| Crystal | System | Theory | Remark | Result |
|---|---|---|---|---|
| amorphous SiO2 surface with an OH density of 4.1 nm⁻² | dicarbonyl(cyclopentadienyl)cobalt adsorbed on a full inhibitor layer of acetic acid (bound by AcOH + OH* → C2H3O2* + H2O; 3.4 per nm²), 1.45 nm² surface unit cell | rev-vdW-DF2//r2SCAN+rVV10 | not checked against measurements; one patch of a glass that a learned potential made; the slab has a lower form | adsorption energy of the intact molecule, negative when bound -0.56 eV |
| bare TiN(100) | H2 adsorbed on a full inhibitor layer of butanoic acid (bound by nPrCOOH → C4H7O2* + ½ H2; 5.6 per nm²), 1.78 nm² cell | transition-state theory on optB88-vdW//r2SCAN+rVV10 | r2SCAN+rVV10 missed its lab check on layers' densities and losses | log10 k_des (k_des in s⁻¹) for desorption of the intact molecule at 150 °C 12.1; log10 k_des (k_des in s⁻¹) for desorption of the intact molecule at 250 °C 12.0; log10 k_des (k_des in s⁻¹) for desorption of the intact molecule at 350 °C 12.0; log10 k_des (k_des in s⁻¹) for desorption of the intact molecule at 450 °C 11.9 |
| pristine W(110) | reaction MoOF4 → MoOF3* + F* at a full inhibitor layer of butanethiol (bound by BuSH → C4H9S* + ½ H2; 6.1 per nm²), A = 1.48 nm², P = 10 Pa | transition-state theory on r2SCAN+rVV10 | not checked against measurements; from a constrained structure, not a true saddle; the adsorbed precursor is ionized, so this holds only at about one per cell; the top may be a constrained point on the way into the layer; with estimated vibrations | Arrhenius activation energy referenced to the adsorbed state at 400 °C 1.56 eV; log10 A (s⁻¹), reaction from the adsorbed state, 400 °C 12.2; log10 of the first-order rate constant for reaction of the adsorbed species, in s⁻¹, at 400 °C 0.5 |
| amorphous HfO2 surface with an OH density of 6.7 nm⁻² | HfCl4 adsorbed on a full inhibitor layer of isopropanol (bound by iPrOH + OH* → C3H7O* + H2O; 5.0 per nm²), A = 1.19 nm², P = 10 Pa | transition-state theory on r2SCAN+rVV10 | not checked against measurements; one patch of a glass that a learned potential made; with estimated vibrations | log10 θeq of the intact molecule at 250 °C, neglecting reactions -9.1 |
| Ru(0001)-(2×2)-O (0.25 ML, hcp sites) | reaction Ru(tmm)(CO)3 → C7H5O3Ru* + H* (by C-H scission, on the surface's metal atoms; Ru(tmm)(CO)3 = tricarbonyl(trimethylenemethane)ruthenium) at a full inhibitor layer of aniline (bound by aniline → C6H6N* + ½ H2; 4.0 per nm²), A = 1.76 nm², P = 10 Pa | transition-state theory on r2SCAN+rVV10 | not checked against measurements; an unconfirmed saddle; includes a rearrangement of the surface; the inhibitors move aside, over an unknown barrier; with estimated vibrations | Arrhenius activation energy referenced to the adsorbed state at 250 °C 1.89 eV; log10 A (s⁻¹), reaction from the adsorbed state, 250 °C 11.0; log10 of the first-order rate constant for reaction of the adsorbed species, in s⁻¹, at 250 °C -7.2; log kb (base 10, backward reaction, s⁻¹) at 250 °C 11.8; log10 of the reaction probability per surface collision at 250 °C -20.7 |
| pristine Cu(111) | reaction Ru(C6H6)(chd) → C12H13Ru* + H* (by C-H scission; Ru(C6H6)(chd) = (benzene)(1,3-cyclohexadiene)ruthenium), A = 0.88 nm², P = 10 Pa | transition-state theory on r2SCAN+rVV10 | this method missed its lab check on sticking probabilities; assumes that the H is carried off | log10 of the net rate per site in s⁻¹ at 150 °C, for this reaction in the absence of competing ones 1.2; log10 of the net rate per site in s⁻¹ at 250 °C, for this reaction in the absence of competing ones 0.8; log10 of the net rate per site in s⁻¹ at 350 °C, for this reaction in the absence of competing ones 0.6; log10 of the net rate per site in s⁻¹ at 450 °C, for this reaction in the absence of competing ones 0.5 |